## monoclinic sodium thulium fluoride NaTmF4 (#11)
r²SCAN results
ρ: 6.30 g cm⁻³